Simulation summary

crystal & system & theory & product-state bond length of the newly formed B–Sn bond [Å] \\
\hline
Cl-covered Ge(001)-2×1 & reaction BH3(g) + Cl* → BH2* + HCl(g) (exchange with a surface group; the two bonds swap partners) at a surface Sn atom next to Ge, in-plane supercell area 2.56 nm² & r2SCAN+rVV10 & 2.22 \\